Task: estimate the r²SCAN+rVV10 result for a surface Ga atom (bonded to 3 N, and to Cl of the adsorbate; 0.2 Å below the adsorbate-free surface's top heavy atom) beside reacted SiMe3Cl (split into C2H6ClSi (on Ga and N) and CH3 (on Ga)) on pristine GaN(10-10) (coverage 1.01 per nm²) (remark: other products may be lower).
Answer: smallest bond length d(Ga–N) 1.81 Å, d_max(Ga–N) 1.92 Å and bond length between surface Ga and adsorbate Cl 2.41 Å